a FeB-type titanium monosilicide(100) slab [Pnma] (13.1 Å slab) was studied in PBE, where its electron work function equals 2.95 eV.
Within rev-vdW-DF2, a two-dimensional structure of Hf$_3$S$_2$Se$_2$Te$_2$ [C2/m] (1 monolayer) is found to have an electron work function of 5.10 eV.
a PtCu$_2$(110) slab [Immm] (10.9 Å slab) was studied in r2SCAN, where its electron work function equals 5.12 eV.
Within r2SCAN+D3(BJ), a two-dimensional structure of Sn$_2$S$_2$SeTe [Cm] (thickness of 2 layers) (remark: doubtful) is found to have an electron work function of 5.76 eV.
Within PBE, a (110)-oriented film of NiZn (ca. 8 Å thick) is found to have an electron work function of 4.49 eV.
a TaNbCN(11$\bar{2}$0) slab [R3m] (4.7 Å slab) was studied in optB88-vdW, where its electron work function equals 4.50 eV.
Within PBE, a WSiC$_2$(11$\bar{2}$0) slab [R3m] (7.8 Å slab) is found to have an electron work function of 4.59 eV.
Within LDA, the (10-10) surface of SnGe [P63/mmc] (17.8 Å film) is found to have an electron work function of 4.43 eV.
Within PBE, a TaMo(100) slab [Cmmm] (11.2 Å slab) is found to have an electron work function of 3.85 eV.
A two-dimensional structure of HfMo$_2$S$_6$ was studied in r2SCAN, where its electron work function equals 5.67 eV.
The (001) surface of FeB [Pnma] (7.9 Å film) was studied in PBEsol, where its electron work function equals 4.85 eV. Experimentally, FeB (Pnma) has a work function of 3.6 eV.
Within PBEsol, a CuGa$_2$SiN$_4$(11$\bar{2}$0) slab [P$\bar{6}$m2] (4.8 Å slab) is found to have an electron work function of 5.26 eV.